Calculated properties

Within PBEsol ΔSCF on r²SCAN+rVV10 geometries, a surface Hf atom (bonded to 6 O, and to O of the adsorbate; 1.4 Å below the adsorbate-free surface's top heavy atom; one of 2 alike) beside reacted CF3COOH (split into C2F3O2 (on Hf) and H (on O)) on bare monoclinic HfO2(-111) (coverage 0.76 per nm²) (remark: its lab check passed, but had no case like this; other products may be lower; less sure for a transition metal in a compound) is found to have a ΔE_B(Hf 4f7/2) relative to the substrate line of 0.02 eV.